{"compound": "Hf2NiAsP", "space_group": "P63/mmc", "method": "MACE-MPA-0 (machine-learned potential)", "frequency of the lowest Γ-point optical mode (negative values denote imaginary frequencies) [cm^-1]": 66.43}
{"compound": "S4 Te1 Zr1", "space_group": "No. 10", "method": "MACE-MPA-0+D3(BJ) (machine-learned potential)", "frequency of the lowest Γ-point optical mode (negative values denote imaginary frequencies) [cm^-1]": 39.77}
{"compound": "Ba2Hf3O8", "space_group": "C2/m", "method": "SevenNet-0 (machine-learned potential)", "frequency of the lowest Γ-point optical mode (negative values denote imaginary frequencies) [cm^-1]": 77.74}
{"compound": "ordered In0.2Al0.8P0.8As0.2", "space_group": "No. 160", "method": "GGA-PBEsol", "frequency of the lowest Γ-point optical mode (negative values denote imaginary frequencies) [cm^-1]": 48.05}
{"compound": "Ca8 Mg2 Rh1", "space_group": "No. 12", "method": "PET-MAD-S 1.6 (machine-learned potential)", "frequency of the lowest Γ-point optical mode (negative values denote imaginary frequencies) [cm^-1]": 35.77}
{"compound": "Ir1 Ti3", "space_group": "No. 71", "method": "PET-OMat-S (machine-learned potential)", "frequency of the lowest Γ-point optical mode (negative values denote imaginary frequencies) [cm^-1]": 136.9}
{"compound": "TiRh4Al5", "space_group": "P4/mmm", "method": "GGA-PBEsol", "frequency of the lowest Γ-point optical mode (negative values denote imaginary frequencies) [cm^-1]": 77.85}
{"compound": "Au3 Ba1 Si1", "space_group": "No. 107", "method": "GGA-PBEsol", "frequency of the lowest Γ-point optical mode (negative values denote imaginary frequencies) [cm^-1]": 15.53}
{"compound": "In1 Pt1 Zr1", "space_group": "No. 216", "method": "GGA-PBEsol", "frequency of the lowest Γ-point optical mode (negative values denote imaginary frequencies) [cm^-1]": 143.2}
{"compound": "As2 N1 Ni2 Sr2", "space_group": "No. 12", "method": "GGA-PBEsol", "frequency of the lowest Γ-point optical mode (negative values denote imaginary frequencies) [cm^-1]": 79.21}
{"compound": "Se6 Ti1 V2", "space_group": "No. 12", "method": "rVV10", "frequency of the lowest Γ-point optical mode (negative values denote imaginary frequencies) [cm^-1]": 72.50}
{"compound": "Cd1 Ga2 Hf1 O6", "space_group": "No. 164", "method": "GGA-PBEsol", "frequency of the lowest Γ-point optical mode (negative values denote imaginary frequencies) [cm^-1]": 66.73}
{"compound": "Co1 Mg2 Sn1", "space_group": "No. 194", "method": "SevenNet-0 (machine-learned potential)", "frequency of the lowest Γ-point optical mode (negative values denote imaginary frequencies) [cm^-1]": 78.06}
{"compound": "Co1 Mn3", "space_group": "No. 225", "method": "GGA-PBEsol", "remark": "doubtful", "frequency of the lowest Γ-point optical mode (negative values denote imaginary frequencies) [cm^-1]": 236.1}
{"compound": "Be1 C1 N2", "space_group": "No. 119", "method": "GGA-PBEsol", "frequency of the lowest Γ-point optical mode (negative values denote imaginary frequencies) [cm^-1]": 358.7}
{"compound": "Mn1 Rh1 Zr2", "space_group": "No. 123", "method": "GGA-PBEsol", "frequency of the lowest Γ-point optical mode (negative values denote imaginary frequencies) [cm^-1]": 104.7}